| Crystal | Symmetry | Case | Functional | Result | experimental value |
|---|---|---|---|---|---|
| GaBNP | P3m1 | - | DFT-PBEsol | mass density 4.452 g/cm³; mean NN distance 1.773 Å; a-axis lattice constant 3.179 Å; unit-cell parameter c 5.350 Å; mean distance between the gallium site and the 3 closest atoms 1.963 Å | - |
| FeGeSi | Ima2, no. 46 | AFM, alternating (100) planes | DFT-PBEsol | mass density 6.787 g/cm³; mean NN distance 2.414 Å | - |
| Sc₃AlGe | Pm3̄m, no. 221 | - | DFT-PBE | mass density 3.085 g/cm³; mean NN distance 2.716 Å; a-axis lattice constant 5.016 Å; mean distance between the germanium site and the 6 closest atoms 2.508 Å | - |
| ScTiGa₂O₆ | R3, no. 146 | - | DFT-PBEsol | mass density 5.218 g/cm³; mean NN distance 1.954 Å; a-axis lattice constant 5.132 Å; unit-cell parameter c 13.74 Å; mean distance between the titanium site and the 6 closest atoms 2.040 Å | - |
| Pd3La3TlGa2 | P-6 | - | DFT-PBE | mass density 8.502 g/cm³; mean NN distance 2.914 Å; a-axis lattice constant 7.483 Å; unit-cell parameter c 4.349 Å; mean distance between the palladium site and the 12 closest atoms 3.180 Å | - |
| TaSbSe₅ | I4mm, no. 107 | pressurized to 20 GPa | DFT-PBEsol | mass density 7.167 g/cm³; mean NN distance 2.391 Å; mean distance between the selenium site and the 2 closest atoms 2.485 Å | - |
| BaTaS₃ | P6₃/mmc, no. 194 | - | DFT-PBEsol | mass density 6.134 g/cm³; mean NN distance 2.655 Å; a-axis lattice constant 6.779 Å; unit-cell parameter c 5.638 Å; mean distance between the tantalum site and the 6 closest atoms 2.471 Å | density = 5.8 g/cm³ (hexagonal, BaVS3 type), a = 6.826, c = 5.776 Å (2H-BaNiO3 type) |
| TiGe | F4̄3m, no. 216 | - | DFT (LDA) | mass density 4.331 g/cm³; mean NN distance 2.466 Å; a-axis lattice constant 5.696 Å; mean distance between the titanium site and the 4 closest atoms 2.466 Å | TiGe (orthorhombic, Pmm2): density = 5.86 g/cm³ |
| Ge₃Hf₃N₈ | P6̄, no. 174 | - | DFT-PBE | mass density 6.797 g/cm³; mean NN distance 1.926 Å; a-axis lattice constant 8.616 Å; unit-cell parameter c 3.289 Å; mean distance between the hafnium site and the 4 closest atoms 2.042 Å | - |
| Pb₂Bi₂O₅ | P2₁/c, no. 14 | - | DFT-PBE | mass density 8.906 g/cm³; mean NN distance 2.198 Å; a-axis lattice constant 7.316 Å; unit-cell parameter c 6.335 Å; interaxial angle β in the conventional cell 100.2 deg; mean distance between the lead site and the 5 closest atoms 2.599 Å | Pb2Bi2O5 (phase not stated): density = 9 g/cm³ |
| NbW₄ | C2/m, no. 12 | - | DFT-PBEsol | mass density 17.20 g/cm³; mean NN distance 2.725 Å; a-axis lattice constant 13.09 Å; lattice parameter b 4.487 Å; unit-cell parameter c 2.751 Å; interaxial angle β in the conventional cell 97.96 deg | - |
| LiInO2 | P4/mmm | started as P4mm | DFT-r2SCAN | mass density 6.259 g/cm³; mean NN distance 2.001 Å; a-axis lattice constant 3.755 Å; unit-cell parameter c 2.894 Å; shortest interatomic distance involving In 2.370 Å | - |